{"formula": "TlTaF6", "sg": "R-3", "case": "Zn substituting for Tl, 1 in 4", "xc": "AM05", "computed largest spacing between adjacent energy levels near the Fermi level [eV]": 3.261, "computed electronic gap between occupied and empty levels [eV]": 0.729}
{"formula": "RbLiSnF6", "sg": "#149", "case": "neutral V(F) center, simulation box of 27 atoms", "xc": "HSE06", "computed largest spacing between adjacent energy levels near the Fermi level [eV]": 4.075, "computed electronic gap between occupied and empty levels [eV]": 2.094, "net μ_spin per cell [μB]": 1}